DFT results

PET-OMat-S (machine-learned potential) predicts that MnGaSi in I4/mmm has a ΔE$_f$ of -0.26 eV/atom.
LDA gives GeBi$_2$Se$_4$ in R$\bar{3}$m a ΔE$_f$ of -0.32 eV/atom.
r2SCAN+SOC gives Zr$_6$CuTe$_2$ in P$\bar{6}$2m (remark: doubtful: it includes the strain energy of another functional's geometry) a ΔE$_f$ of -0.59 eV/atom.
MACE-MPA-0 (machine-learned potential) gives HfZrSn in P4/nmm a ΔE$_f$ of -0.40 eV/atom.
LDA predicts that ZrSn$_2$SSe$_5$ in Cm (remark: doubtful: it includes the strain energy of another functional's geometry) has a ΔE$_f$ of -0.66 eV/atom.
r2SCAN predicts that ordered Cd$_{0.8}$Hg$_{0.2}$O in I4/m has a ΔE$_f$ of -1.06 eV/atom.
PET-OMat-S (machine-learned potential) gives Fe$_5$AgPt$_3$Ni in Pmm2 a ΔE$_f$ of -0.07 eV/atom.
optB88-vdW predicts that Nb$_2$Rh$_9$Zn in P4/mmm (remark: doubtful: it includes the strain energy of another functional's geometry) has a ΔE$_f$ of -0.39 eV/atom.
r2SCAN+SOC predicts that Au3In in Pmmn (remark: doubtful: it includes the strain energy of another functional's geometry) has a ΔE$_f$ of -0.14 eV/atom.
SOGGA11 predicts that ordered PbSnTe$_{1.5}$Se$_{0.5}$ in Cm (remark: doubtful: it includes the strain energy of another functional's geometry) has a ΔE$_f$ of -0.36 eV/atom.
r2SCAN+SOC gives Sr2Pd3ZnAlGa3 in Cm (remark: doubtful: it includes the strain energy of another functional's geometry) a ΔE$_f$ of -0.65 eV/atom.
AM05 gives Co$_2$Ni$_2$InSnSb$_2$ in Pmm2 (remark: doubtful: it includes the strain energy of another functional's geometry) a ΔE$_f$ of -0.16 eV/atom.
HSE06 predicts that Ca$_3$Hg$_2$P$_4$ in C2/m has a ΔE$_f$ of -0.75 eV/atom.
PET-OMat-S (machine-learned potential) predicts that ScPdAg in I4mm has a ΔE$_f$ of -0.60 eV/atom.
PET-OMat-S (machine-learned potential) gives TiMoS$_4$ in Cm (remark: doubtful: it includes the strain energy of another functional's geometry) a ΔE$_f$ of -0.98 eV/atom.
LDA gives ordered In$_{0.5}$Al$_{0.5}$Se in P$\bar{1}$ (remark: doubtful: it includes the strain energy of another functional's geometry) a ΔE$_f$ of -0.62 eV/atom.
r2SCAN predicts that BaAl2Sn2 in I4/mmm (remark: doubtful: it includes the strain energy of another functional's geometry) has a ΔE$_f$ of -0.32 eV/atom.
LDA predicts that Ru$_3$Ga$_2$Al in Cmmm (remark: doubtful: it includes the strain energy of another functional's geometry) has a ΔE$_f$ of -0.41 eV/atom.
r2SCAN predicts that CsSe3 in P-1 has a ΔE$_f$ of -0.65 eV/atom.
PBEsol predicts that In3Au6BiSb2 in Cm has a ΔE$_f$ of -0.08 eV/atom.
r2SCAN gives WPt2 in Immm a ΔE$_f$ of -0.35 eV/atom.
r2SCAN+rVV10 gives Ta$_2$RuCo$_2$Ni$_3$ in Amm2 a ΔE$_f$ of -0.26 eV/atom.
SCAN gives PdIn$_3$ in Cmcm (remark: doubtful: it includes the strain energy of another functional's geometry) a ΔE$_f$ of -0.33 eV/atom.
LDA predicts that Fe$_{12}$CoNi$_3$ in Pm$\bar{3}$m has a ΔE$_f$ of 0.08 eV/atom.